Task: estimate the DFT (PBEsol) result for a neutral iron-on-nickel antisite defect in Fe₃Co₂Ni (space group P4/mmm, no. 123) (24-atom cell) (remark: doubtful: the result may have an error that comes from the set-up or the analysis).
Answer: average outward displacement of the defect's nearest neighbors 0.001 angstrom

Q: What does r2SCAN meta-GGA give for a neutral tungsten-on-silicon antisite defect (site 3 of 4) in W₃MoSi₈ (space group P2/m, no. 10) (24-atom cell)?
A: The average outward displacement of the defect's nearest neighbors is 0.023 angstrom and the maximum host-atom displacement is 0.087 angstrom.

Task: estimate the DFT (PBEsol) result for a neutral Ca vacancy in CaTaFe4 (space group F-43m) (24-atom cell).
Answer: average outward displacement of the defect's nearest neighbors -0.102 angstrom and maximum host-atom displacement 0.263 angstrom

Q: What does DFT (PBE) give for a neutral vacant carbon site in CSi₇ (space group Amm2, no. 38) (32-atom cell)?
A: The average outward displacement of the defect's nearest neighbors is 0.069 angstrom and the maximum host-atom displacement is 0.303 angstrom.

Task: estimate the DFT (PBE) result for a neutral Sb vacancy in Ga4Sb3P (space group P-43m) (32-atom cell).
Answer: average outward displacement of the defect's nearest neighbors -0.302 angstrom and maximum host-atom displacement 0.839 angstrom

Task: estimate the DFT (PBE) result for a neutral Si-on-C antisite (next to 3 Si and 1 W) in WSiC2 (space group P63mc) (32-atom cell).
Answer: average outward displacement of the defect's nearest neighbors 0.301 angstrom and maximum host-atom displacement 0.580 angstrom

Task: estimate the DFT (PBEsol) result for a neutral vacant copper site (site 2 of 4) in InCu₇O₄ (space group P2/m, no. 10) (24-atom cell).
Answer: average outward displacement of the defect's nearest neighbors 0.031 angstrom and maximum host-atom displacement 0.236 angstrom

Q: What does PBE+D3(BJ) give for a neutral vacant selenium site in Sn₂S₂SeTe (space group P3m1, no. 156) (24-atom cell)?
A: The average outward displacement of the defect's nearest neighbors is 0.012 angstrom and the maximum host-atom displacement is 0.592 angstrom.

Task: estimate the DFT (PBE) result for a neutral iron-on-lanthanum antisite defect in La₂FeAlO₆ (space group R3̄, no. 148) (40-atom cell) (remark: not the ground state).
Answer: average outward displacement of the defect's nearest neighbors -0.397 angstrom and maximum host-atom displacement 0.408 angstrom

Task: estimate the r2SCAN meta-GGA result for a neutral Hf vacancy in HfTi2N3 (space group P-3m1) (24-atom cell).
Answer: average outward displacement of the defect's nearest neighbors 0.081 angstrom and maximum host-atom displacement 0.108 angstrom

Task: estimate the DFT (PBEsol) result for a neutral manganese-on-titanium antisite defect in LiNbO3-type TiMnO₃ (40-atom cell).
Answer: average outward displacement of the defect's nearest neighbors 0.070 angstrom and maximum host-atom displacement 0.131 angstrom

Task: estimate the DFT (PBEsol) result for a neutral Sc-on-Ru antisite in ScRu (space group R-3m) (under +2% of biaxial strain in the (111) plane, 32-atom cell).
Answer: average outward displacement of the defect's nearest neighbors 0.127 angstrom and maximum host-atom displacement 0.141 angstrom